{"formula": "MgCu4Sn", "sg": "F-43m, cubic", "case": "-1% (001) biaxial strain", "xc": "DFT-PBEsol", "remark": "without LO-TO splitting", "top zone-centre optical mode [cm-1]": 325}
{"formula": "Co2AlGe", "sg": "P4/mmm, tetragonal", "xc": "GAM", "density of states within about 0.2 eV of the Fermi energy [states/eV per atom]": 0.310, "mean Fermi velocity ⟨vF⟩ [10⁵ m/s]": 5.757, "spin polarization ratio near the Fermi energy [%]": 41.27, "maximum site-projected spin moment [μB]": 0.709}
{"formula": "LaAu2Ag2", "sg": "I4/mmm, tetragonal", "xc": "DFT-PBEsol", "elastic stiffness constant C33 [GPa]": 153.8, "elastic stiffness constant C44 [GPa]": 31.78, "unscreened plasma energy averaged over polarisation directions [eV]": 4.769, "in-plane Drude plasma frequency [eV]": 4.309, "intraband plasma frequency ωp (E ∥ c) [eV]": 5.576, "bulk resistivity × MFP, directional mean [10⁻¹⁶ Ω m²]": 15.52}
{"formula": "LaPtAl3", "sg": "I4mm", "case": "on the lattice of SrPtAl3", "xc": "DFT (LDA)", "density of states within about 0.2 eV of the Fermi energy [states/eV per atom]": 0.530}